First-principles data

crystal & symmetry & method & formation enthalpy [eV per atom] \\
\hline
SrHfZr2N4 & R3m & r2SCAN meta-GGA & -1.78 \\